DFT results

We ran r2SCAN+rVV10 on indium replacing nickel in L12 Ni₃Si (on 1 of 24 sublattice sites) and found that its density of states N(E) averaged over approximately EF ± 0.4 eV is 0.492 states/eV per atom.